With r2SCAN, we obtain for MgZn2-type BaMg2 (remark: doubtful: it includes the strain energy of another functional's geometry) a formation energy of -0.07 eV/atom. In the lab, it shows a formation enthalpy of -6.4 kJ/mol (Laves phase).